Simulation summary

crystal & case & theory & remark & result \\
\hline
reaction MoOFCl(g) + e⁻ → MoOF(g) + Cl⁻(g) & - & CCSD(T)//ωB97X-D3(BJ) & not checked against measurements; some of this molecule's thresholds have a large triples correction & thermochemical onset at 0 K 0.76 eV \\
O-deficient orthorhombic Pca2_1 Hf0.25Zr0.75O2 with uncompensated vacancies on 4.69% of the O sites & zero external stress, random alloy modelled by one Zr24Hf8O61 SQS & DFT (r2SCAN) & not checked against measurements & computed bandgap energy (counting any defect levels) 1.53 eV \\
a-BN (sp²) & one H2 molecule, passing through a ring of 7 B and 7 N at one periodic cell's bottleneck, centred 1.66 Å from the nearest atom of the undisturbed structure, closest contact 1.98 Å between H of the gas and N of the glass & r2SCAN+rVV10 & the glass is a bond-switching model; bonds of the glass change; for the intact gas, which may also react with the glass & length of the jump through the saddle point 5.2 Å; maximum net displacement of a glass atom in the jump over the barrier 0.1 Å; migration energy E_m for that individual jump from its shallower side, computed with coarser settings 0.76 eV; E_m of that single hop from its lower-energy site (coarser settings) 1.47 eV \\
the reaction Ru(CH2CHCHCH2)(PhEt)* + O* → Ru(cyclo[C(CHCH3)CHCHCHCHCH])(CH2CHCHCH2)* + OH* on Ru(10-11) & PhEt: ethylbenzene & harmonic transition-state theory on rev-vdW-DF2 & this method missed its lab check on barriers; the barrier may be far too high, as the path may not begin at the reactant's lowest pose & log10 of the forward rate constant in s⁻¹ at 200 °C, per site at unit coverages -2.2; log10 of the forward rate constant in s⁻¹ at 300 °C, per site at unit coverages 0.4; log10 of the forward rate constant in s⁻¹ at 400 °C, per site at unit coverages 2.2 \\
parallel bilayer of SnSe2 on HfSe2 with its upper layer shifted 5/6 of the cell's long diagonal from AbC CaB stacking & sites lettered from the bottom, anions in capitals, strained to a common lattice, AbC AbC is at 1/3 & r2SCAN+rVV10 & not checked against measurements & total energy relative to the AbC AbC-stacked bilayer 52.82 meV per unit cell; interlayer gap Δz between the interfacial atomic planes 3.532 Å; dipole potential step (upper vacuum relative to lower vacuum) 29.9 mV \\
the reaction 1/2 Co2(CO)8(g) + 2 SiH3CH3(g) → CoSi2(s) + 4 CO(g) + 2 H2(g) + 2 CH4(g) & - & RPBE//rev-vdW-DF2 & this method missed its lab check, putting depositions too far uphill & ΔE_rxn (electronic) 0.76 eV; ΔG at 200 °C with each gas at 1 bar -2.72 eV; ΔG at 300 °C with each gas at 1 bar -3.40 eV; ΔG at 400 °C with each gas at 1 bar -4.08 eV \\
A-type lanthana & Zr-on-La substitution, spin-polarized, total moment 0 μB at charge state +1 and 1 μB at charge state 0, not the lowest-energy structure but a metastable one at charge state +1 & DFT (r2SCAN) & - & configuration coordinate displacement ΔQ for the +1/0 transition 2.62 amu^½ Å; maximum ionic displacement between the +1 and 0 charge states 0.13 Å \\
N(CH3)2 adsorbate on the NiAl(110) slab with mixed Al–Ni termination and a pre-existing Cl adlayer of 7.5 atoms/nm² & surface cell area 0.94 nm² & optB88-vdW//rev-vdW-DF2 & the same calculation in rev-vdW-DF2 missed its lab check on clean surfaces & ΔE_f (vs. CH4(g), NH3(g), H2(g)) 1.53 eV; ΔΔE_ads vs. clean surface (positive = weaker binding) 0.19 eV \\